Calculated properties

α-cristobalite SiO2(101) with a single-silanol density of 4.9 nm⁻², band of the Mo-O stretch of O bonded to Mo and Si (mixed with the Si-O stretch of O bonded to Mo and Si; one mode per cell) at the reacting site after the step O-MoCl4* + NH3 → O-MoCl3(NH2)* + HCl (earlier: MoCl5 binds at O-H and loses Cl as HCl), 1.6 nm² supercell
functional: rev-vdW-DF2
remark: such values missed their lab check in r2SCAN+rVV10; the product may have lower forms
harmonic frequency: 937 1/cm

otherwise H-covered Si(001)-2×1, with its top layer of Ge, band of the symmetric stretch of H bonded to B and Ge (mixed with the antisymmetric stretch of H bonded to B and Ge; one mode per cell) at the reacting site after the step B2H6(g) → BH3* + BH3(g) (at the two atoms of one dimer (bare Ge and bare Ge)), 2.4 nm² supercell
functional: rev-vdW-DF2
remark: the product may have lower forms
harmonic frequency: 1506 1/cm